Computed values

CrSc7Au8S16 in R-3m; r2SCANh; average volume per atom: 22.3 Å³/atom